First-principles data

optB88-vdW//rev-vdW-DF2 predicts that the reaction Co(cyclo[C(CHCH3)CHCHCHCH])(EtCp)* → Co(EtCp)* + cyclo[C(CHCH3)CHCHCHCH]* on Si-terminated CoSi2(111) (remark: the same calculation in rev-vdW-DF2 missed its lab check; the saddle is mainly another motion than the bond's breaking) has an Ea from the adsorbed reactant of 1.81 eV.

HSE06 + transition-state theory with r²SCAN prefactors predicts that H interstitial in amorphous InGaZnO4 (cooling rate 3 K/ps) (average of all samples) (remark: a learned potential made the glass; the activation energy is too high, to judge by measurements) has a log₁₀(D / cm² s⁻¹) in charge state +1 at 100 °C of -17.9, a log₁₀(D / cm² s⁻¹) in charge state +1 at 200 °C of -14.4, a log₁₀(D / cm² s⁻¹) in charge state +1 at 300 °C of -12.1 and a log₁₀(D / cm² s⁻¹) in charge state +1 at 400 °C of -10.5.

HSE predicts that Hf5Sn4 in P63/mcm (r2SCAN structure) has a ⟨vF⟩ of 5.18 ×10⁵ m/s.

r²SCAN on r²SCAN+rVV10 geometries predicts that one H2 molecule in TiO2 with an amorphous structure (site of lowest insertion energy in one supercell, nearest atom of the unperturbed glass 2.49 Å from its center, tightest contact H–O 2.33 Å) (remark: not checked against measurements; a learned potential made the glass) has a gas insertion energy E_ins (w.r.t. the free gas, negative for binding) of 0.15 eV.

transition-state theory on rev-vdW-DF2//r²SCAN+rVV10 gives the reaction HfCp(OMe)3 → Hf(C5H5)(OMe)2* + OMe* (HfCp(OMe)3 = (cyclopentadienyl)trimethoxohafnium) on bare (0001) face of ruthenium (1.01 nm² supercell, gas pressure 10 Pa) (remark: this method missed its lab check on sticking probabilities; the product can fall back, so it assumes a further step that takes 1 s; with estimated vibrations) a log10 of the site-normalized net reaction rate in s⁻¹ at 150 °C, with competing channels neglected of -0.4, a log10 of the site-normalized net reaction rate in s⁻¹ at 250 °C, with competing channels neglected of -0.5, a log10 of the site-normalized net reaction rate in s⁻¹ at 350 °C, with competing channels neglected of -0.8 and a log10 of the site-normalized net reaction rate in s⁻¹ at 450 °C, with competing channels neglected of -3.2.

r²SCAN gives a Ga atom (bonded to 4 O at 1.84 to 1.88 Å) in amorphous mixed oxide of indium, gallium and zinc in the atomic proportions 5:1:3 (undefected host, quenched structure no. 4) (remark: such values missed their lab check; a learned potential made the glass) a C_Q (e²qQ/h) of ⁷¹Ga of 18.5 MHz and a quadrupolar asymmetry parameter ηQ of 0.81.

scalar-relativistic ωB97M-V predicts that an isolated pair of neutral Be and F atoms (lowest electronic state found, relative to the separate atoms) (remark: not checked against measurements) has an interatomic potential energy U(r) at r = 0.6 Å of 69.56 eV, an interatomic potential energy U(r) at r = 0.7 Å of 35.90 eV, an interatomic potential energy U(r) at r = 0.8 Å of 16.40 eV, an interatomic potential energy U(r) at r = 0.9 Å of 5.446 eV, an interatomic potential energy U(r) at r = 1 Å of -0.555 eV and an interatomic potential energy U(r) at r = 1.1 Å of -3.708 eV.

HSE06 (relaxed in HSE06) predicts that Cl_O in amorphous In-Zn oxide (In:Zn = 5:1) (averaged across sites) (remark: a learned potential made the glass; not checked against measurements; some sites trap no further electrons; some of its traps are shallow in r2SCAN, and may ionise in a larger cell) has a (+1/-1) thermodynamic transition level below the conduction band edge of -1.46 eV.

transition-state theory on rev-vdW-DF2//r²SCAN+rVV10 predicts that tetrakis(dimethylamido)zirconium adsorbed on a full inhibitor layer of aniline (bound by aniline → C6H6N* + ½ H2; 2.0 per nm²), less one molecule per cell, on bare (110) face of tungsten (1.48 nm² supercell, gas pressure 10 Pa) (remark: not checked against measurements; with estimated vibrations) has a log10 θ_mol,eq (fractional, non-reactive) at 250 °C of 0.0.

PBEsol ΔSCF on r²SCAN+rVV10 geometries gives a Ti atom (in C6H18N3Ti; bonded to 3 N, and to N of the surface) of the adsorbed product of the step N-H* + Ti(NMe2)4 → N-Ti(NMe2)3* + HNMe2 on NH2/NH-terminated β-Si3N4(0001) with 6.0 NH2 nm⁻² and 6.0 NH nm⁻² (at a coverage of 0.67/nm²) (remark: not checked against measurements; the product may have lower forms; less sure, as electrons probably drifted into a level that the hole pulls down; less sure for a transition metal in a compound) a core-level Ti 2p3/2 binding-energy shift (relative to Ti bonded to 4 N in gaseous Ti(NMe2)4) of -0.62 eV.

detailed balance with unit sticking on optB88-vdW//rev-vdW-DF2 gives H2O* on Rh(111) (remark: the same calculation in rev-vdW-DF2 missed its lab check on binding energies) a log₁₀ of the desorption rate coefficient in s⁻¹ at 200 °C of 10.0, a log₁₀ of the desorption rate coefficient in s⁻¹ at 300 °C of 10.7 and a log₁₀ of the desorption rate coefficient in s⁻¹ at 400 °C of 11.2.

harmonic transition-state theory on r²SCAN+rVV10//rev-vdW-DF2 gives C2H2* → 2 CH* on Al-terminated Al3Ta(110) (remark: the same calculation in rev-vdW-DF2 missed its lab check on barriers) a log10 of the forward rate constant in s⁻¹ at 200 °C of 4.6, a log10 of the forward rate constant in s⁻¹ at 300 °C of 6.2, a log10 of the forward rate constant in s⁻¹ at 400 °C of 7.3, a log10 of the reverse rate constant in s⁻¹ at 300 °C, per site at unit coverages of 7.2 and a log10 of the reactive sticking coefficient at 300 °C of 0.0.